Computed values

- monoclinic Si4CSn2Ge [No. 8]: HISS (remark: doubtful: the cell and its end members may not have kept one structure) alloy formation enthalpy from the Cm parent compounds Si4CGe3 and Si4CSn3 125.1 meV/atom